Calculated properties

compound  symmetry  case  functional  remark  work function Φ [eV]
Al2IrTi  I-4m2  (100) slab, 9.7 Å thin film  hybrid DFT (HSE06)  -  4.39
RuCo2Cu  I-4m2  (100) surface, 7.0 Å film  rMS-RPBEl  -  4.39
TiCu2Ga  Fm-3m  (110) surface, 4.2 Å film  r2SCAN+D3(BJ)-ATM  -  4.38
Sc4SiTe3  I4/mmm  (100) slab, 14.2 Å thin film  DFT (r2SCAN)  -  3.38
Pd5Pt4Zn  Pmmm  (110) slab, 4.5 Å thin film  DFT (r2SCAN)  -  5.32
YScAgCu  -  (110) film, about 10 Å thick, with Lu for the outermost Y  DFT (r2SCAN)  -  3.56
LaMg5Sr4  P4/mmm  (101) slab, 12.0 Å thin film  hybrid DFT (HSE06)  -  2.89
alpha-Po  -  (111) slab, 11.4 Å thin film  r2SCAN+SOC  -  4.71
Ca2Pd6Sb  C2/m  (100) slab, 19.0 Å thin film  r2SCAN-L  -  3.82
AuCu8  -  (101)-cut slab, slab thickness ca. 10 Å, Miller indices {311} referred to the underlying cubic lattice  DFT (r2SCAN)  -  4.49
In2PSb  P21/m  (010) surface, 8.3 Å film  BEEF-vdW  -  4.58
BiInSn  F-43m  (110) slab, 7.8 Å thin film  DFT (PBEsol)  -  4.12
Hf2CoSn  P21/m  (100) surface, 5.4 Å film  DFT (PBEsol)  -  4.28
Ag2Ca4Sr  P21/m  (100) slab, 7.7 Å thin film  r2SCAN+SOC  -  3.00
Mg2Sc2Ag3  R-3m  (0001) surface, 14.2 Å film  BLYP  -  2.77
NiRh3  I4/mmm  (100) slab, 3.7 Å thin film  hybrid DFT (HSE06)  doubtful  4.58